Ni₃Zn₂Ge [Cmmm] | r²SCAN | abs(C_Q) for Ge 18.4 MHz | highest zero-field quadrupole resonance frequency of the Ge nuclei 3.01 MHz
BaAl₂TeO₆ [C2/c] | r²SCAN | abs(C_Q) for Al 6.79 MHz | highest zero-field quadrupole resonance frequency of the Al nuclei 1.92 MHz | principal EFG component V_zz at the Te site -43.3 ×10²¹ V/m² | tellurium electric field gradient (EFG) asymmetry parameter 0.41
Cs3RbV2O7 [C2/m] | r²SCAN | abs(C_Q) for V 4.60 MHz | highest zero-field quadrupole resonance frequency of the V nuclei 0.977 MHz
La₂PdPtZn [P2₁/m] | r²SCAN | abs(C_Q) for Zn 8.87 MHz | highest zero-field quadrupole resonance frequency of the Zn nuclei 2.66 MHz
Ti₄Fe₃Pd [P4/mmm] | r²SCAN | abs(C_Q) for Pd 7.25 MHz | highest zero-field quadrupole resonance frequency of the Pd nuclei 2.18 MHz
Au₁₄GaGe [Amm2] | r²SCAN | abs(C_Q) for Ge 8.32 MHz | highest zero-field quadrupole resonance frequency of the Ge nuclei 1.38 MHz
HfTaSi₂As₂ [P4mm] | r²SCAN | abs(C_Q) for Ta 967 MHz | highest zero-field quadrupole resonance frequency of the Ta nuclei 207 MHz | principal EFG component V_zz at the Si site -4.85 ×10²¹ V/m² | silicon electric field gradient (EFG) asymmetry parameter 0.01
VPtAl₂ [P4/mmm] | r²SCAN | abs(C_Q) for Al 2.67 MHz | highest zero-field quadrupole resonance frequency of the Al nuclei 0.788 MHz
C₁₃H₁₁ClF₃NO₂ [P1̄] | r2SCAN+rVV10 | abs(C_Q) for Cl 72.3 MHz | highest zero-field quadrupole resonance frequency of the Cl nuclei 36.3 MHz
Mg2MnRuAs2 [Ibam] | r²SCAN | abs(C_Q) for Mn 24.4 MHz | highest zero-field quadrupole resonance frequency of the Mn nuclei 6.68 MHz | principal EFG component V_zz at the Ru site 2.79 ×10²¹ V/m² | ruthenium electric field gradient (EFG) asymmetry parameter 0.17 | abs(C_Q) for Ru 31.0 MHz | highest zero-field quadrupole resonance frequency of the Ru nuclei 9.25 MHz
indium antimonate [P2₁/c] | r²SCAN | abs(C_Q) for Sb 164 MHz | highest zero-field quadrupole resonance frequency of the Sb nuclei 48.6 MHz
SrPdAuSn₂ [P4/nmm] | r²SCAN | abs(C_Q) for Pd 11.7 MHz | highest zero-field quadrupole resonance frequency of the Pd nuclei 3.51 MHz
ScTi₂Ir₉ [P4/mmm] | r²SCAN | abs(C_Q) for Ti 1.10 MHz | highest zero-field quadrupole resonance frequency of the Ti nuclei 0.236 MHz
Sc₂Ru₅GaB₂ [P4/mbm] | r²SCAN | abs(C_Q) for Ga 14.7 MHz | highest zero-field quadrupole resonance frequency of the Ga nuclei 7.36 MHz | principal EFG component V_zz at the B site 0.20 ×10²¹ V/m² | boron electric field gradient (EFG) asymmetry parameter 0.66 | abs(C_Q) for B 0.193 MHz | highest zero-field quadrupole resonance frequency of the B nuclei 0.103 MHz
Ba2Au2In [P4/mbm] | r²SCAN | abs(C_Q) for In 35.6 MHz | highest zero-field quadrupole resonance frequency of the In nuclei 5.93 MHz
Ni4Cu2Zn [C2/m] | r²SCAN | abs(C_Q) for Zn 3.58 MHz | highest zero-field quadrupole resonance frequency of the Zn nuclei 1.07 MHz
BaMn₂Bi₂ [I4/mmm] | r2SCAN+rVV10 | abs(C_Q) for Mn 11.2 MHz | highest zero-field quadrupole resonance frequency of the Mn nuclei 3.36 MHz | principal EFG component V_zz at the Bi site 3.78 ×10²¹ V/m² | bismuth electric field gradient (EFG) asymmetry parameter 0.00 | abs(C_Q) for Bi 38.6 MHz | highest zero-field quadrupole resonance frequency of the Bi nuclei 6.43 MHz
CsAgTiCl₆ [P312] | r2SCAN+rVV10 | abs(C_Q) for Cl 15.9 MHz | highest zero-field quadrupole resonance frequency of the Cl nuclei 8.15 MHz
LaTaPt2Sn2 [Pmn21] | r²SCAN | abs(C_Q) for Ta 400 MHz | highest zero-field quadrupole resonance frequency of the Ta nuclei 85.6 MHz
C₁₂H₂₈BrN [I4̄] | r2SCAN+rVV10 | abs(C_Q) for Br 1.52 MHz | highest zero-field quadrupole resonance frequency of the Br nuclei 0.760 MHz
nickel cobalt pyrophosphate [C2] | r2SCAN+U | abs(C_Q) for Co 91.0 MHz | highest zero-field quadrupole resonance frequency of the Co nuclei 19.5 MHz | principal EFG component V_zz at the P site 6.44 ×10²¹ V/m² | phosphorus electric field gradient (EFG) asymmetry parameter 0.03
BaYZn2Ge2 [P63/mmc] | r²SCAN | abs(C_Q) for Ge 7.24 MHz | highest zero-field quadrupole resonance frequency of the Ge nuclei 1.21 MHz
CaLa2CoSn [P4/mmm] | r²SCAN | abs(C_Q) for La 105 MHz | highest zero-field quadrupole resonance frequency of the La nuclei 22.1 MHz | principal EFG component V_zz at the Co site -8.29 ×10²¹ V/m² | cobalt electric field gradient (EFG) asymmetry parameter 0.00 | abs(C_Q) for Co 84.1 MHz | highest zero-field quadrupole resonance frequency of the Co nuclei 18.0 MHz
CrCoSi [Pnma] | r²SCAN | abs(C_Q) for Co 17.8 MHz | highest zero-field quadrupole resonance frequency of the Co nuclei 3.78 MHz | principal EFG component V_zz at the Si site 2.18 ×10²¹ V/m² | silicon electric field gradient (EFG) asymmetry parameter 0.13
HfSe₄Br₂Cl₄ [P1̄] | r2SCAN+rVV10 | abs(C_Q) for Br 92.5 MHz | highest zero-field quadrupole resonance frequency of the Br nuclei 52.8 MHz
TaMnAl₂ [P4mm] | r²SCAN | abs(C_Q) for Mn 14.9 MHz | highest zero-field quadrupole resonance frequency of the Mn nuclei 4.46 MHz
BaCaTc₂O₈ [P3̄m1] | r²SCAN | abs(C_Q) for Ca 2.87 MHz | highest zero-field quadrupole resonance frequency of the Ca nuclei 0.615 MHz | principal EFG component V_zz at the Tc site -11.5 ×10²¹ V/m² | technetium electric field gradient (EFG) asymmetry parameter 0.50 | abs(C_Q) for Tc 35.8 MHz | highest zero-field quadrupole resonance frequency of the Tc nuclei 5.84 MHz
Mg₂Zr [I4/mmm] | r²SCAN | abs(C_Q) for Zr 12.4 MHz | highest zero-field quadrupole resonance frequency of the Zr nuclei 3.55 MHz
C₁₆H₂₆Cl₂CoN₂O₂ [P1̄] | r2SCAN+rVV10 | abs(C_Q) for Co 108 MHz | highest zero-field quadrupole resonance frequency of the Co nuclei 22.9 MHz | principal EFG component V_zz at the O site -15.9 ×10²¹ V/m² | oxygen electric field gradient (EFG) asymmetry parameter 0.78 | abs(C_Q) for O 9.85 MHz | highest zero-field quadrupole resonance frequency of the O nuclei 2.70 MHz
MgMnRh₂C [P4/mmm] | r²SCAN | abs(C_Q) for Mn 97.0 MHz | highest zero-field quadrupole resonance frequency of the Mn nuclei 29.1 MHz | principal EFG component V_zz at the Rh site 4.42 ×10²¹ V/m² | rhodium electric field gradient (EFG) asymmetry parameter 0.36 | principal EFG component V_zz at the C site -1.20 ×10²¹ V/m² | carbon electric field gradient (EFG) asymmetry parameter 0.00
Ba2CrF6 [Cmce] | r2SCAN+U | abs(C_Q) for Cr 8.50 MHz | highest zero-field quadrupole resonance frequency of the Cr nuclei 4.35 MHz
RbNaTaBr₆ [P3̄1c] | r2SCAN+rVV10 | abs(C_Q) for Na 0.604 MHz | highest zero-field quadrupole resonance frequency of the Na nuclei 0.305 MHz | principal EFG component V_zz at the Ta site 26.2 ×10²¹ V/m² | tantalum electric field gradient (EFG) asymmetry parameter 0.03 | abs(C_Q) for Ta 2012 MHz | highest zero-field quadrupole resonance frequency of the Ta nuclei 431 MHz